Simulation summary

With r²SCAN, we obtain for Al1 Li1 Ru1 Si1 (P4mm) a magnetization M of 0.00 μB/atom.

With r²SCAN, we obtain for C1 N1 V6 (Pnn2) a magnetization M of 0.00 μB/atom.

With r2SCAN+rVV10, we obtain for a (0001)-oriented Te3 Zr1 surface (P-3m1) an ionization potential (IP) of 5.24 eV.

With r²SCAN, we obtain for SrNb2O6 (Amm2) a magnetization M of 0.00 μB/atom.

With r²SCAN, we obtain for a neutral oxygen monovacancy in Nb7 Ni3 O20 (P-1) a net moment change per monovacancy (ΔM_vac) of -2.09 Bohr magnetons.

With r2SCAN+U, we obtain for a (131)-oriented Ge1 Mo1 O4 surface (Cmmm) a surface energy σ of 1.44 J/m^2.

With r2SCAN+rVV10, we obtain for Br6 Ga3 Sb1 (P2_1) a modulus of rigidity of 7 GPa and an elastic modulus (E) of 18 GPa.

Calculations on Ag2 Te3 Ti1 (C2/m) with r2SCAN+rVV10 yield a volume of 24.9 Å3/atom.

With r²SCAN, we obtain for a (101)-oriented N2 Ta1 Zr3 surface (Cmcm) a work function of 3.86 eV.

Calculations on IrSiAs (Pmn21) with r²SCAN yield a formation energy per atom of -0.51 eV/atom.

Calculations on Pt2FeGa (I4/mmm) with r²SCAN yield a modulus of rigidity of 70 GPa and an elastic modulus (E) of 190 GPa.

With r²SCAN, we obtain for CsAsF6 (R-3m) a formation energy per atom of -2.66 eV/atom.

Calculations on Ba12In3O4 (Im-3) with r2SCAN+rVV10 yield a magnetization M of 0.00 μB/atom.

Calculations on a (11-1)-oriented Ag2 Al2 S3 Te1 surface (C2) with r²SCAN yield a surface energy σ of 0.45 J/m^2.

Calculations on Ag2 Be1 Si1 Te4 (I-4) with r²SCAN yield a volume of 28.1 Å3/atom.

With HSE06, we obtain for Hf2 O6 Ti1 (C2/m) a computed energy band gap of 4.58 eV.

Calculations on Ac1 Cl1 S1 (R-3m) with r2SCAN+rVV10 yield a magnetization M of 0.00 μB/atom.

Calculations on Tm6Ni13Zn3 (C2/m) (no spin) with r²SCAN yield a ρ of 9.73 g/cm3 and an electronic density of states at the Fermi level N(E_F) of 0.46 per eV per atom.

Calculations on a (10-13)-oriented Al1 As4 Si1 Te3 surface (P-3) with r2SCAN+rVV10 yield a surface energy σ of 0.39 J/m^2.

With the study of a defect (r2SCAN, against HSE06's band edges), we obtain for interstitial copper in α-quartz SiO2 (P3_221) a defect formation energy (DFE) with E_F at the center of the band gap, under defect-favoring growth conditions of 2.28 eV and a copper interstitial defect formation energy relative to the pure element, with the Fermi level at midgap of 2.28 eV.

With HSE06, we obtain for Bi4 Se12 Si3 (I-43d) a computed energy band gap of 1.83 eV.

With r²SCAN, we obtain for Pd16 Ta5 Ti7 (P4/mmm) a formation energy per atom of -0.54 eV/atom.

With HSE06, we obtain for ZnGeN2 (P-62m) a computed energy band gap of 2.82 eV. In the lab, ZnGeN2 (Pna21) shows a band gap of 3.3 eV (approximate value).

Calculations on Mn4AlSb4 (I4/m) (element: Li) with r²SCAN yield an average binding energy per Li atom in the voids of 0.90 eV, an average Li intercalation voltage of 0.90 V, a relative volume change on filling with lithium of 4.5 % and an energy above the convex hull of competing phases when fully loaded with lithium of 118 meV atom⁻¹.

With r2SCAN+rVV10, we obtain for K1 Li2 Te4 V1 (I-42m) a magnetization M of 0.00 μB/atom.

Calculations on Al2 N1 Ti6 (I4/mmm) with r²SCAN (remark: the magnetic order is undecided) yield a magnetization M of 0.08 μB/atom.

With r²SCAN, we obtain for a (10-16)-oriented B10 Hf7 N2 surface (P-6m2) a surface energy σ of 2.78 J/m^2.

Calculations on Zr4InC3 (P63/mmc) with r²SCAN yield a formation energy per atom of -0.94 eV/atom.

With r²SCAN, we obtain for the (011) surface of MgTi3O7 (P-1) a surface energy σ of 0.98 J/m^2.

Calculations on Bi1 I2 Li1 Te1 (P3m1) with r2SCAN+rVV10 yield a computed energy band gap of 1.49 eV.

With HSE06, we obtain for BaTi5O11 (P21/c) a computed energy band gap of 4.29 eV.

With r2SCAN+rVV10, we obtain for a (001)-oriented In1 N4 Ta1 Zn2 surface (I-42m) an ionization potential (IP) of 5.06 eV.